We ran DFT (r2SCAN) on an As_O center in alpha-gallium oxide (No. 167) (net charge +5, off-centre As in the optimised geometry, akin to an interstitial with an adjacent vacancy) and found that its distance r(As–Ga) to the 4th nearest Ga (counting atoms neighbouring As or its site before relaxation) is 3.07 Å.